| crystal | space group | case | functional | remark | result |
|---|---|---|---|---|---|
| MgO | Fm-3m | B on Mg's site next to Ti on Mg's site, charge +2, spin 1/2, about C1 symmetry, nucleus: B with 3 O at 1.40 Å and 3 Mg at 2.43 Å, part of the defect, 3.67 Å from the atom with the most spin | r2SCAN on HSE06 geometries | in a test radical the isotropic part was over 25% off the all-electron value | isotropic ¹¹B hyperfine coupling a 0.06 MHz; axial ¹¹B hyperfine coupling b (A∥ = a + 2b) 0.50 MHz |
| cubic boron nitride | - | Be–vacancy complex ($\mathrm{Be_{B}}$–$\mathrm{Va_{N}}$), charge +1, spin 1/2, about C3v symmetry, nucleus: B with 4 N at 1.55 to 1.60 Å, 2.4 Å from the atom with the most spin, mean of 6 alike | PBEsol on HSE06 geometries | - | isotropic ¹¹B hyperfine coupling a 4.76 MHz; axial ¹¹B hyperfine coupling b (A∥ = a + 2b) 0.90 MHz; quadrupole coupling eQVzz/h of ¹¹B 0.60 MHz; net spin on the atom (in its Voronoi cell) 0.007 electrons |